optB88-vdW//rev-vdW-DF2 gives the reaction Cu(hfac)(cod)* → Cu(cod)* + hfac* on Al-terminated θ-CuAl2(001) precovered with 3.8 C2H5 per nm² (1.83 nm² cell, cod: 1,5-cyclooctadiene, hfac: hexafluoroacetylacetonate) (remark: the same calculation in rev-vdW-DF2 missed its lab check on clean surfaces' barriers; the layer rearranges into a higher form than its reference, and a lower one may exist) a transition-state energy referenced to the vapour-phase reactant of -2.55 eV.
LC-ωPBE-D3(BJ)/SMD//B3LYP-D4 gives the aqueous cleavage of the Si-Ge bond of SiH(GeH3)(OH)-GeH3 (a cluster model of SiGe) by acid hydrolysis with H3O⁺ (3 further explicit waters, etchant at 1 mol/L, direct path with no adduct) (remark: this method missed its lab check; in ωB97M-V/SMD it lies below a neighboring minimum, so is no barrier from that side; probably too high, as the hydronium must stay beside the bond) a free energy of the second transition state (2 hydrogen transfers) with respect to the isolated reactants at 25 °C of 125.8 kJ mol⁻¹.
RPBE at r2SCAN's lattice predicts that the B-F pair (BBe–FO) in bromellite (BeO) (charge state -1, C1 symmetry) has a mean separation of the defect's boron atom from 2 neighbouring oxygen atoms of 1.541 Å and a mean separation of the defect's fluorine atom from 2 neighbouring beryllium atoms of 1.588 Å.
HISS gives H interstitial near Si3N4 on both polar faces of GaN (amorphous Si3N4 side of interface 1, 1.0 Å in, GaN Ga face (0001), bonds to 1 N when q = +1, to 1 Si when q = -1) (remark: one site in one model; the defect moves or rebonds away from this site; the same calculation in HSE06 missed its lab check) a thermodynamic charge transition level ε(+1/-1) referenced to the GaN valence band maximum of 3.36 eV.
HISS gives a W interstitial defect (W_i) in α-Al2O3 (R-3c, #167) (total magnetic moment 0 μB for q = +4 and 1 μB for q = +3) (remark: the same atoms are lower as another defect; a lower electronic state was found; one charge is never the lowest (negative U); the spin is unsure; it has rearranged away from the named sites; such values missed their lab check) a vertical transition energy for radiative electron capture, initial charge state +4 of 4.60 eV, a vertical absorption energy for exciting an electron from the defect at charge +3 to the conduction band of 7.11 eV, a photon energy of vertical emission on hole capture at charge +3, if radiative of 2.33 eV and a vertical photoionisation energy for hole release from charge state +4 of 4.85 eV.
DFT (r2SCAN) gives a Ga atom (with a share of the trapped electrons; neighbours O at 1.89, 1.89 and 1.91 Å; nearest metal Ga at 2.41 Å; 1.41 Å from the defect) at an O vacancy (charge 0; the missing O was bonded to 3 Ga and 1 Zn; nearest metals Ga at 1.4 Å, Ga at 1.8 Å, Zn at 2.6 Å, Ga at 2.8 Å and Ga at 3.5 Å) in amorphous GaZnO_x (Ga/Zn = 5/1) (remark: such values missed their lab check; a learned potential made the glass; includes a lasting rearrangement of the glass) a ⁷¹Ga QCC (C_Q) of 23.7 MHz and a quadrupolar asymmetry of 0.28.
rev-vdW-DF2 predicts that the reaction Pt(CH3)(CO)* → Pt(CO)* + CH3* on Pt(111) has a platinum-carbon distance in the activated complex (bond being broken) of 2.16 Å, a transition-state imaginary-mode wavenumber with immobile slab atoms, sign dropped of 148 1/cm, a q_Bader(ads) at the TS of -0.02 e and a ΔE_ZPE‡ for the forward reaction of -0.05 eV.
transition-state theory on r2SCAN+rVV10 predicts that the reaction S-S + CH3OH → S-OCH3 + H-S of one molecule with one S-S bond in vitreous GeS2 (at one typical 2.05 Å bond, attacked S bonded to 1 S and 1 Ge, leaving S bonded to 1 S and 1 Ge at 93° to the bond) (remark: not checked against measurements; a learned potential made the glass; the highest of 2 saddles; no tunnelling or back reaction) has a log10 of the pre-exponential factor in s⁻¹ at 900 °C, including the zero-point contribution of 13.5.
rev-vdW-DF2 gives the band of the C-H stretch of CH3 bonded to N (the lower in wavenumber of 2 such; 2 modes per cell) at the reacting site after the step SiMe3(NMe2) → SiMe3* + NMe2* on bare (110)-oriented W (A_cell = 1.1 nm²) (remark: not checked against measurements; the product may have lower forms) an IR intensity per cell with the field normal to the surface of 4.7 km/mol.
hybrid DFT (HSE06) gives the Al-C pair (AlSi–CSi) in beta-SiC (3C polytype, charge 0, spin 1/2, about Cs symmetry, nucleus: Si with 4 C at 1.88 to 1.93 Å, 3.31 Å from the atom with the most spin, mean of 2 alike) a spin-up minus spin-down electron count in the atom's Voronoi cell of -0.001 electrons, a PAW-sphere s spin population of the atom of -0.001 electrons, a p-orbital spin population in the atom's PAW sphere of -0.002 electrons and a N_d↑ − N_d↓ in the atom's PAW sphere of 0.001 electrons.
HSE06 on r2SCAN geometries predicts that a Ga atom (bonded to 4 O; 2.49 Å from the defect) at an O vacancy (charge +2; the missing O was bonded to 1 In, 1 Ga and 2 Zn; nearest metals Zn at 2.2 Å, Zn at 2.4 Å, Ga at 2.5 Å, In at 2.6 Å and Ga at 3.5 Å) in amorphous-phase InGaZnO4 (remark: such values missed their lab check; a learned potential made the glass; the sign means little, as η is near 1) has a ⁷¹Ga QCC (C_Q) of -17.6 MHz.
r2SCAN-D4/SMD//B3LYP-D4 gives the aqueous cleavage of the Si-O bond of SiF-O at a corner of the prism Si6O9, on the edge between its two triangles, whose other corners bear H (a cluster model of SiO2) by acid hydrolysis with H3O⁺ (associative alternative to the lowest reaction path identified, at 1 M etchant with 3 more explicit waters) (remark: this method missed its lab check; probably too high, as the hydronium must stay beside the bond) a Gibbs energy of activation at 25 °C taken as the largest increase from the reactants or any preceding minimum of 100.3 kJ mol⁻¹.